{"formula": "IGZO", "sg": "P2/m", "case": "Zn(Ga) center, ordered-cation model, N↑ − N↓ equivalent to 2 μB at q = +1 and 1 μB at q = 0, q = +1 not in its lowest-energy configuration but a metastable one", "xc": "HISS", "remark": "from an extrapolated curve; such barriers missed their lab check, and real ones can be far lower", "classical electron capture barrier at charge +1 from the configuration coordinate diagram [eV]": 0.90, "Marcus activation energy for electron capture by the defect in charge state +1 [eV]": 1.18, "classical hole-capture energy barrier from the crossing of the configuration-coordinate curves, initial charge 0 [eV]": 0.09, "Marcus activation energy for hole capture by the defect in charge state 0 [eV]": 0.10}
{"formula": "Si(100)-2×1 fully covered by H–Si–Si–OH dimers with the same orientation along the row", "case": "reaction O-[C3H9Si]* + Ru(EtCp)2 → O-Ru(EtCp)* + [C3H9Si]EtCp (Ru(EtCp)2 = bis(ethylcyclopentadienyl)ruthenium) at a full inhibitor layer of (dimethylamino)trimethylsilane (bound by SiMe3(NMe2) + H* → SiC3H9* + C2H7N; 3.4 per nm²), less one molecule per cell,, 1.18 nm² periodic slab model", "xc": "r2SCAN+rVV10", "remark": "not checked against measurements; from a constrained structure, not a true saddle", "apparent barrier (transition state vs. separated reactants) [eV]": 4.04, "activation energy from the adsorbed state [eV]": 4.97}